Q: What does PBE give for Sm2MgPdO6 (P2_1/c, No. 14) (remark: 4f levels left out)?
A: The calculated E_gap is 1.65 eV.

Task: estimate the r2SCAN result for CeCoSi2 (Cmcm, No. 63).
Answer: calculated density 6.38 g/cc, decomposition energy (negative if stable) -20 meV per atom, cohesion energy 5.24 eV/atom and N(E_F) 0.80 per eV per atom

Task: estimate the diffusion Monte Carlo on cohesion (with LDA's fixed nodes, against r2SCAN+rVV10) result for ClO2F (chloryl fluoride) (Cc, No. 9).
Answer: change in cohesive energy on going from DFT to diffusion QMC -0.35 eV/atom

Task: estimate the G0W0@HSE06 result for CsCdAs (P6_3/mmc, No. 194) (start: HSE06).
Answer: minimum direct G0W0 band gap (HSE06 starting point) 0.68 eV and E_g^dir − E_g (HSE06+G0W0) 0.00 eV